Task: estimate the PBE result for La3FeAl2O9 (P4/mmm) (uniaxial strain ε = -3% along [001]) (remark: doubtful: the k-mesh, or the interpolation on it, may be too coarse).
Answer: magnetic moment per atom 0.15 μB per atom